Computed values

Within RPBE on rescaled r²SCAN geometries, a free-standing 1.95 nm thick (100) film of cubic AlOs (space group Pm3̄m, No. 221) (thickness 13 atomic layers, two Al-terminated surfaces, T = 300 K, I ∥ [010]) (remark: not checked against measurements) is found to have a ballistic conductance per width of 25.7 G₀/nm, a ballistic conductance per cross-sectional area of 1.01 ×10¹⁵ S/m², a ratio to the bulk's ballistic conductance per area of 0.820 and a ratio to the bulk's conductivity (at the same constant relaxation time) of 0.730. A free-standing 3.11 nm thick (111) film of cubic iridium (space group Fm3̄m, No. 225) (slab of 14 atomic layers, ordered N adlayer (7.8 atoms/nm²) on the top surface, 300 K, transport along [101̄]) was studied in r²SCAN (remark: not checked against measurements; the adsorbed layer is unstable against desorbing as molecules), where its ballistic conductance per width (Fermi level shifted by -0.2 eV) equals 59.0 G₀/nm, its ballistic conductance per width (Fermi level shifted by -0.1 eV) equals 59.9 G₀/nm, its ballistic conductance per width (Fermi level shifted by +0.1 eV) equals 57.9 G₀/nm and its ballistic conductance per width (Fermi level shifted by +0.2 eV) equals 56.7 G₀/nm. A free-standing 0.47 nm thick (01-11) film of trigonal tantalum heminitride (space group P3̄m1, No. 164) (atomic layers: 6, termination: Ta on N (both faces), unrelaxed first interlayer spacing: 0.18 Å, temperature: 300 K, current direction: [112̄3̄]) was studied in r²SCAN (remark: not checked against measurements), where its ballistic conductance per width (Fermi level shifted by -0.2 eV) equals 2.19 G₀/nm, its ballistic conductance per width (Fermi level shifted by -0.1 eV) equals 2.97 G₀/nm, its ballistic conductance per width (Fermi level shifted by +0.1 eV) equals 6.29 G₀/nm and its ballistic conductance per width (Fermi level shifted by +0.2 eV) equals 6.66 G₀/nm. Within PBEsol on rescaled r²SCAN geometries, a free-standing 1.4 nm thick (11-20) film of Ni2Al3 (space group P-3m1) (7 atomic layers, 300 K, current along [0001]) (remark: not checked against measurements) is found to have a ballistic conductance per width (Fermi level shifted by -0.2 eV) of 10.7 G₀/nm, a ballistic conductance per width (Fermi level shifted by -0.1 eV) of 10.3 G₀/nm, a ballistic conductance per width (Fermi level shifted by +0.1 eV) of 9.76 G₀/nm and a ballistic conductance per width (Fermi level shifted by +0.2 eV) of 9.76 G₀/nm. Within PBEsol on rescaled r²SCAN geometries, a free-standing 1.14 nm thick (110) film of tetragonal tungsten silicide (space group I4/mmm, No. 139) (slab of 5 atomic layers, ordered F adlayer (5.6 atoms/nm²) on the top surface, 300 K, transport along [11̄1̄]) (remark: not checked against measurements; functionals differ widely on its moments) is found to have a ballistic conductance per width (Fermi level shifted by -0.2 eV) of 5.80 G₀/nm, a ballistic conductance per width (Fermi level shifted by -0.1 eV) of 6.94 G₀/nm, a ballistic conductance per width (Fermi level shifted by +0.1 eV) of 6.03 G₀/nm and a ballistic conductance per width (Fermi level shifted by +0.2 eV) of 5.45 G₀/nm. A free-standing 3.04 nm thick (111) film of cubic zirconium(III) nitride (space group Fm3̄m, No. 225) (thickness 23 atomic layers, two Zr-terminated surfaces, T = 300 K, I ∥ [101̄]) was studied in RPBE on rescaled r²SCAN geometries (remark: not checked against measurements; functionals differ widely on its moments; another spin state competes), where its ballistic conductance per width (Fermi level shifted by -0.2 eV) equals 21.6 G₀/nm, its ballistic conductance per width (Fermi level shifted by -0.1 eV) equals 21.8 G₀/nm, its ballistic conductance per width (Fermi level shifted by +0.1 eV) equals 24.7 G₀/nm and its ballistic conductance per width (Fermi level shifted by +0.2 eV) equals 26.8 G₀/nm.